Simulation summary

Within r2SCAN, h-YInO3 is found to have a K/μ of 2.46, a longitudinal wave speed cL of 6.40 km/s, a speed of sound (transverse waves) of 3.29 km/s, a Debye sound velocity vD of 3.68 km/s, a Debye characteristic temperature of 454 K and a minimum phonon thermal conductivity of 1.2 W/(m K).
Within r2SCAN+rVV10, RbAg2IrBr8 (P-1) is found to have a spontaneous magnetization of 0.012 T and a spin polarization at EF of -14 %.
Within r2SCAN, La3MgN3 (P4/mmm) is found to have a color coordinate L* of 56, a CIE a* of 1, a b* (CIELAB color) of 7 and a chroma in the CIE L*a*b* colour space of 7.
Within r2SCAN, Mg2Ir3Si (Cmmm) is found to have an ε2^inter(3 eV) of 13 and an ε2^inter(5 eV) of 7.2.
SrPdCu2Ga (Imm2) was studied in r2SCAN, where its theoretical energy band gap equals 0.0 eV.
MgMnTeO6 (P312) was studied in r2SCAN+U, where its pressure derivative of the band gap equals 9.0 meV/GPa, its theoretical band gap volume deformation potential equals -1.13 eV, its theoretical hydrostatic deformation potential of the lowest direct gap (dE/d ln V) equals -1.73 eV, its normalized volume derivative of the magnetic moment, (V/M)(dM/dV) equals 0.26 and its K equals 126 GPa.
Within r2SCAN, Y4NbN5 (I4) is found to have a V/N of 14 Å^3/atom.
C8H20AgBiI5N (P-1) was studied in r2SCAN+rVV10, where its hole band mass in a direction inclined at 13° to [100] equals 1.7 m₀ and its mh at 13° to the (001) plane normal equals 4.8 m₀.
Within r2SCAN, LiPmPtSn (F-43m) is found to have an electron occupation of the 5d subshell per promethium atom of 2.5, an occupied Pm 5d band center relative to the valence band maximum of -2.26 eV, an electron occupation of the 5d subshell per platinum atom of 9.0, an occupied Pt 5d band center relative to the valence band maximum of -3.19 eV, an electron occupation of the 5s subshell per tin atom of 1.4 and an occupied Sn 5s band center relative to the valence band maximum of -7.64 eV.
Ba2ZrTe2S2 (I4/mmm) was studied in r2SCAN+rVV10 shifted to the HSE06 gap, where its static index of refraction (electronic only) equals 2.88, its optical permittivity ε_opt equals 8.29, its refractive index at a wavelength of 589 nm equals 3.48, its double refraction at long wavelengths equals 0.160, its Δn at 589 nm equals 0.263 and its direct absorption onset at α = 1 μm⁻¹ equals 1.38 eV.
AgSbOS (P21) was studied in r2SCAN, where its electron occupation of the 2p subshell per oxygen atom equals 5.0, its occupied O 2p band center relative to the valence band maximum equals -5.01 eV, its electron occupation of the 3p subshell per sulfur atom equals 4.8 and its occupied S 3p band center relative to the valence band maximum equals -3.44 eV.
Within r2SCAN, SrPd2O4 (I41/a) is found to have a mean Bader basin volume V_Bader of Sr of 15.9 Å3, a mean Bader basin volume V_Bader of Pd of 14.0 Å3 and a mean Bader basin volume V_Bader of O of 12.2 Å3.
Within r2SCAN, Ti5Nb2Rh (Fmm2) is found to have a dNN(Ti–Ti) of 2.69 Å, a minimum Ti–Nb interatomic distance of 2.71 Å and a minimum Ti–Rh interatomic distance of 2.76 Å.
Ag2I2Cl5 (C2/m) was studied in r2SCAN+rVV10, where its optical dielectric constant (real part, 633 nm) equals 5.8 and its ε2 at 633 nm equals 3.1.
Within r2SCAN, GaTa2V2Se8 (Imm2) is found to have a spontaneous magnetization of 0.041 T.
Within r2SCAN+rVV10, NaTl3Th2Te6 (C2/m) is found to have a main component Vzz of the EFG tensor at Na of -0.15 ×10²¹ V/m², a Na quadrupolar asymmetry parameter ηQ of 0.59, a modulus of the sodium nuclear quadrupole coupling e²Qq/h of 0.377 MHz, a highest NQR transition frequency for Na of 0.199 MHz, a main component Vzz of the EFG tensor at Th of -1.47 ×10²¹ V/m² and a Th quadrupolar asymmetry parameter ηQ of 0.30.